First-principles data

(110) cubic Co surface (Fm-3m), 12.4 Å film; PBE; net magnetic moment μ: 1.69 Bohr magnetons per atom